{"compound": "amorphous In-Ga oxide (In:Ga = 3:1)", "system": "O atom (bonded to 2 In and 1 Ga; 3.31 Å from the defect) at an O vacancy (charge +2; the missing O was bonded to 1 In and 2 Ga; nearest metals Ga at 2.1 Å, In at 2.3 Å, Ga at 2.8 Å, In at 3.4 Å and Ga at 3.4 Å)", "method": "r2SCAN meta-GGA", "remark": "not checked against measurements; a learned potential made the glass; includes a lasting rearrangement of the glass; without the cell's charged background, about 0.2 eV higher per unit of positive charge; with the core hole its sign may differ", "initial-state O 1s binding-energy shift (relative to its element's mean in the defect-free film) [eV]": 0.54, "initial-state O 1s binding-energy shift (relative to the same atom without the defect) [eV]": 0.04}
{"compound": "amorphous HfO2 with 6.7 OH per nm²", "system": "reaction O-H* + Ru(cymene)(chd) → O-Ru(cymene)(chd·H)* (Ru(cymene)(chd) = (1,3-cyclohexadiene)(p-cymene)ruthenium), 1.19 nm² cell, gas at 10 Pa", "method": "transition-state theory on rev-vdW-DF2//r2SCAN+rVV10", "remark": "this method missed its lab check on sticking probabilities; a lower path may exist; one patch of a glass that a learned potential made; the product can fall back, so it assumes a further step that takes 1 s", "log10 of the net rate per site in s⁻¹, ignoring competing reactions (150 °C)": -8.6, "log10 of the net rate per site in s⁻¹, ignoring competing reactions (250 °C)": -10.0, "log10 of the net rate per site in s⁻¹, ignoring competing reactions (350 °C)": -11.0, "log10 of the net rate per site in s⁻¹, ignoring competing reactions (450 °C)": -11.7}
{"compound": "the reaction CH3C(C)CC(CH)CH2* → CH2C(C)CC(CH)CH2* + H* on Ru(10-15)", "method": "harmonic transition-state theory on rev-vdW-DF2", "remark": "this method missed its lab check on barriers", "log10 of the forward rate constant in s⁻¹ (200 °C)": 9.0, "log10 of the forward rate constant in s⁻¹ (300 °C)": 9.6, "log10 of the forward rate constant in s⁻¹ (400 °C)": 10.0, "log10 of the backward rate constant in s⁻¹ (300 °C, per site at unit coverages)": 6.2}
{"compound": "gaseous isopropoxodimethylaluminium dimer ([AlMe2(OiPr)]2)", "system": "O atom (bonded to C and 2 Al; one of 2 alike), gas phase, single molecule", "method": "r2SCAN ΔSCF on r2SCAN+rVV10 geometries", "remark": "its lab check passed, but lacked some of these elements", "core-level O 1s binding energy (from the vacuum level, calibrated to one measured line) [eV]": 537.76, "core-level O 1s binding-energy shift (relative to O bonded to 2 H in gaseous H2O) [eV]": -2.14, "initial-state part of the O 1s shift (relative to O bonded to 2 H in gaseous H2O) [eV]": 0.08, "final-state (screening) part of the O 1s shift (relative to O bonded to 2 H in gaseous H2O) [eV]": -2.22}
{"compound": "layer of CH3 adsorbed on the silicon-terminated (10-11) face of hexagonal-phase MoSi2", "system": "slab area 1.07 × 10⁻¹⁴ cm² per cell", "method": "RPBE//rev-vdW-DF2", "remark": "not checked against measurements; the surface itself rearranges", "mean adsorption energy per adsorbate (negative if bound) (8.4 per nm²) [eV]": -1.68, "mean adsorption energy per adsorbate (negative if bound) (9.4 per nm²) [eV]": -1.54, "mean adsorption energy per adsorbate (negative if bound) (11.2 per nm²) [eV]": -1.29}
{"compound": "gas-phase negative ion formation via e⁻ + CHFI → CFI⁻ + H", "method": "CCSD(T)//ωB97X-D3(BJ)", "remark": "not checked against measurements", "thermochemical threshold energy at 0 K [eV]": 1.76}
{"compound": "interstitial F at the coincidence interface of Si-terminated CoSi2(111) with bcc Ta(110)", "system": "interfacial solute density of one atom per 1.22 nm², 5:8 surface cells in coincidence at 24.7°, tantalum layer strained by 0.5% and -1.5%", "method": "r2SCAN meta-GGA", "remark": "not checked against measurements; an idealized interface, with no sites tried inside the Ta", "segregation energy from an interstitial site in bulk CoSi2 (negative if bound) (most stable site) [eV]": -2.36}
{"compound": "gas-phase dissociative ionization e⁻ + ZnCpCl → ZnCp + Cl⁺ + 2 e⁻", "method": "r2SCAN-D4//ωB97X-D3(BJ)", "remark": "not checked against measurements", "thermochemical threshold energy at 0 K [eV]": 17.36}